DFT results

Q: What does PBEsol give for the (11-20) surface plane of SnGe<sub>2</sub>SeTe<sub>2</sub> in P3m1, #156 (4.2-Å-thick slab)?
A: The ionization potential is 4.52 eV.

Task: estimate the PBE result for hexagonal barium dichloride.
Answer: calculated energy band gap 4.55 eV